[Ta(O₂)(OH)₃(H₂O)₂](aq), distorted pentagonal bipyramidal, singlet, ligand bound by 2 O; ligand, in any protonation state: peroxide by ωB97M-V/SMD//B3LYP-D4 with no outer waters → IAO charge on Ta 1.94 e, sum of IAO partial charges over the atoms of the O₂ ligand -0.98 e, IAO charge per coordinated OH group (avg.) -0.44 e, average H2O ligand charge (IAO) 0.19 e, q_IAO(most positive H) 0.441 e
amorphous 10:1:1 indium-gallium-zinc oxide, In atom (bonded to 7 O; to 6 O without the defect; 3.84 Å from the defect) at an O vacancy holding one H (charge +1; as H on metal; the missing O was bonded to 3 In; nearest metals In at 2.1 Å, In at 2.2 Å, In at 2.3 Å, In at 3.5 Å and In at 3.8 Å) by HSE06 on r2SCAN geometries (remark: such values missed their lab check, which had only other elements; a learned potential made the glass; the sign means little, as η is near 1) → quadrupole coupling constant C_Q of ¹¹⁵In 141 MHz
amorphous 4:1:1 indium-gallium-zinc oxide, O atom (bonded to 1 In, 1 Ga and 2 Zn; 3.08 Å from the defect) at an O vacancy holding one H (charge -1; as H on metal; the missing O was bonded to 4 In; nearest metals Ga at 1.7 Å, In at 1.7 Å, In at 1.8 Å, In at 3.2 Å and Zn at 3.6 Å) by DFT-r2SCAN (remark: not checked against measurements; a learned potential made the glass; it may ionize in a larger cell; metals trap two of the electrons, and in HSE06 such forms are almost never as stable as charge +1; without the cell's charged background, about 0.2 eV higher per unit of positive charge; with the core hole its sign may differ) → initial-state contribution to the O 1s binding energy shift from the average over O atoms in the defect-free film 0.04 eV, defect-induced initial-state shift in the O 1s binding energy of the same atom 0.08 eV
gas-phase reaction YCl3(NHMe2) → YCl3 + HNMe2 by a collision-limit estimate on r2SCAN-D4//PBE0-D3(BJ) (remark: not checked against measurements) → log10 of the upper limit to the high-pressure-limit rate constant (s⁻¹) at 200 °C 0.6, log10 of the upper limit to the high-pressure-limit rate constant (s⁻¹) at 300 °C 3.6, log10 of the upper limit to the high-pressure-limit rate constant (s⁻¹) at 400 °C 5.8
scandium-doped Hf₀.₅Zr₀.₅O₂ in the polar Pca2_1 phase, Sc on 6.25% of cation sites with compensating V_O on 1.56% of O sites, polar-phase (111) in-plane lattice, ε∥ = 0%, this phase in its lowest-energy epitaxial orientation, single quasirandom Hf₁₅Zr₁₅Sc₂O₆₃ supercell by r2SCAN+rVV10 (remark: not checked against measurements) → minimum pseudocubic lattice parameter 5.046 Å, bpc (apc ≤ bpc ≤ cpc) 5.074 Å, largest pseudocubic lattice parameter 5.238 Å
2H-WS₂ (#194), Cr substitutional on W (Cr_W) by r2SCAN+rVV10 with HSE06 band edges (remark: unreliable, as a larger cell changes the relaxation energy greatly; this method missed its lab check on levels) → ⟨ħω⟩ (h⁺ capture, initial q = -1) 28 meV
gas-phase reaction e + Cu(PF₃) → Cu⁺ + PF₃ + 2e by PBE0-D3(BJ)//ωB97X-D3(BJ) (remark: not checked against measurements) → 0 K thermochemical threshold energy 8.32 eV
[Cr(C₂H₃N₃)(OH)(H₂O)₄]2+ in water, octahedral, quartet, ligand bound by 1 ring N, protonated at ring N; ligand, in any protonation state: 1,2,4-triazole by ωB97M-V/SMD//B3LYP-D4 with no outer waters → IAO charge on Cr 1.53 e, intrinsic atomic orbital charge on the 1,2,4-triazole ligand 0.32 e, average H2O ligand charge (IAO) 0.17 e, net IAO charge on coordinated hydroxide -0.54 e, q_IAO(most positive H) 0.447 e, Cr atomic spin density 2.91